First-principles data

- orthorhombic TaW2MoAs4 [Amm2]: r2SCAN density 11.92 g/cm³, mean distance to the nearest neighbour 2.562 Å, lattice constant a 3.366 Å, lattice constant b 6.726 Å, lattice constant c 11.62 Å, mean distance from the As site to its 6 nearest neighbours 2.568 Å
- LaAgTe2 [P212121]: HSE06 density 6.281 g/cm³, mean distance to the nearest neighbour 2.957 Å, lattice constant a 4.877 Å, lattice constant b 7.237 Å, lattice constant c 15.04 Å, mean distance from La to its 9 nearest neighbours 3.414 Å
- tetragonal RhPdZn2 [P4/mmm]: r2SCAN density 10.43 g/cm³, mean distance to the nearest neighbour 2.601 Å, lattice constant a 4.220 Å, lattice constant c 3.041 Å, mean distance from the Rh site to its 8 nearest neighbours 2.601 Å
- cubic Nb2WMo [Fm-3m]: r2SCAN density 11.54 g/cm³, mean distance to the nearest neighbour 2.792 Å, lattice constant a 6.447 Å, mean distance from the Nb site to its 8 nearest neighbours 2.792 Å
- trigonal MgZnO2 [P3m1], 4/4 SL: r2SCAN density 4.271 g/cm³, mean distance to the nearest neighbour 1.971 Å, lattice constant a 3.259 Å, lattice constant c 20.57 Å, mean distance from Zn to its 4 nearest neighbours 1.980 Å, mean distance from Mg to its 4 nearest neighbours 1.969 Å
- trigonal Ge3S3Se2Te [P3m1]: rVV10 density 4.807 g/cm³, mean distance to the nearest neighbour 2.601 Å, lattice constant a 3.574 Å, lattice constant c 18.72 Å, mean distance from the Ge site to its first shell of neighbours 2.527 Å
- rhombohedral Ga3AlP2Sb2 [R3m]: r2SCAN density 4.576 g/cm³, mean distance to the nearest neighbour 2.459 Å, lattice constant a 4.110 Å, lattice constant c 40.31 Å, mean distance from the P site to its 4 nearest neighbours 2.447 Å
- rhombohedral HfMoS4 [R3m]: r2SCAN+D3(BJ) density 5.640 g/cm³, mean distance to the nearest neighbour 2.477 Å, lattice constant a 3.347 Å, lattice constant c 36.66 Å, mean distance from the Hf site to its 6 nearest neighbours 2.508 Å
- BaPtGa3 [I4mm]: r2SCAN density 8.238 g/cm³, mean distance to the nearest neighbour 2.732 Å, lattice constant a 4.522 Å, lattice constant c 10.68 Å, mean distance from the Ga site to its first shell of neighbours 2.646 Å
- orthorhombic InAlN2 [Pmm2]: r2SCAN density 5.507 g/cm³, mean distance to the nearest neighbour 1.992 Å, lattice constant a 3.299 Å, lattice constant b 3.299 Å, lattice constant c 14.11 Å, mean distance from the N site to its 4 nearest neighbours 2.032 Å
- orthorhombic Sr2Au4ZnGaIn2 [C222]: PBEsol density 9.734 g/cm³, mean distance to the nearest neighbour 2.840 Å, lattice constant a 6.121 Å, lattice constant b 12.03 Å, lattice constant c 6.154 Å, mean distance from the Sr site to its 16 nearest neighbours 3.533 Å
- hexagonal TiRhSn [P6_3/mmc]: r2SCAN density 8.907 g/cm³, mean distance to the nearest neighbour 2.685 Å, lattice constant a 4.572 Å, lattice constant c 5.549 Å, mean distance from the Sn site to its 11 nearest neighbours 2.851 Å
- CsLi2P [R-3m]: r2SCAN density 2.898 g/cm³, mean distance to the nearest neighbour 2.714 Å, lattice constant a 4.354 Å, lattice constant c 18.61 Å, mean distance from the Cs site to its 14 nearest neighbours 3.830 Å
- Zr3Sc3Ru2Rh4 [I4/mmm]: PBEsol density 8.513 g/cm³, mean distance to the nearest neighbour 2.772 Å, lattice constant a 4.568 Å, lattice constant c 19.11 Å, mean distance from the Rh site to its 8 nearest neighbours 2.791 Å
- triclinic SiGe3O8 [P1]: HSE06 density 3.165 g/cm³, lattice constant a 5.094 Å, lattice constant b 5.167 Å, lattice constant c 8.557 Å
- fluorite-type PtSn2 [Fm-3m], +2.4% biaxial strain in the (110) plane: r2SCAN density 10.32 g/cm³, mean distance to the nearest neighbour 2.798 Å, shortest distance from Pt to its first shell of neighbours 2.798 Å, longest distance from Pt to its first shell of neighbours 2.859 Å, strain normal to the (110) plane -2.642 %